DFT results

r2SCAN ΔSCF on r2SCAN+rVV10 geometries gives a Hf atom (in Br3Hf; bonded to 3 Br, and to 3 O of the surface) of reacted HfBr4 (split into Br3Hf (on Hf and O) and Br (on Hf)) on hydroxylated (-111) face of monoclinic-phase HfO$_2$ bearing 2.3 terminal and 2.3 bridging OH groups per square nanometer (adsorbate coverage of 0.76 per nm²) (remark: its lab check passed, but had no case like this; other products may be lower; less sure for a transition metal in a compound) a ΔBE(Hf 4f7/2) vs. the substrate peak of 0.85 eV, an initial-state Hf 4f7/2 chemical shift referenced to the substrate signal of 0.91 eV and a final-state relaxation term in BE(Hf 4f7/2) − BE(substrate Hf 4f7/2) of -0.06 eV.